crystal & space group & theory & net magnetic moment [μB/atom] \\
\hline
F7SnTl & P2_1, monoclinic & r2SCAN+rVV10 & 0.0 \\
Na2S4W & I-42m, tetragonal & r2SCAN+rVV10 & 0.0 \\
La3Lu3S2Se7 & P2_1/m, monoclinic & r2SCAN & 0.0 \\
potassium hexafluorovanadate(V) & R-3m, rhombohedral & r2SCAN & 0.0 \\
CoGa2GeLa & I4mm, tetragonal & r2SCAN & 0.0 \\
O7Sc2Ti2 & Fd-3m, cubic & r2SCAN & 0.0 \\
AlO8RbSe2 & P-3, trigonal & r2SCAN & 0.0 \\
BiN2Th2 & I4/mmm, tetragonal & r2SCAN & 0.0 \\